Calculated properties

Chevrel-phase AgMo$_{6}$S$_{8}$ / r2SCAN / elastic constant C$_{15}$: 3.6 GPa
NiCu$_{4}$Zn$_{4}$ (space group No. 139) / r2SCAN / elastic constant C$_{11}$: 230 GPa / elastic constant C$_{12}$: 62.6 GPa / elastic constant C$_{13}$: 119 GPa / elastic constant C$_{33}$: 175 GPa / elastic constant C$_{44}$: 73.1 GPa / elastic constant C$_{66}$: 15.8 GPa
MgZn$_{3}$Al$_{2}$ (space group No. 15) / r2SCAN / elastic constant C$_{44}$: 37.2 GPa / elastic constant C$_{55}$: 36.7 GPa / elastic constant C$_{66}$: 26.5 GPa / elastic constant C$_{15}$: 4.7 GPa / elastic constant C$_{25}$: -8.5 GPa / elastic constant C$_{35}$: -0.7 GPa
As2LaNi2Sr (space group P-3m1) / r2SCAN / elastic constant C$_{11}$: 162 GPa / elastic constant C$_{12}$: 78.2 GPa / elastic constant C$_{13}$: 46.2 GPa / elastic constant C$_{33}$: 126 GPa / elastic constant C$_{44}$: 41.6 GPa / elastic constant C$_{14}$: -5.4 GPa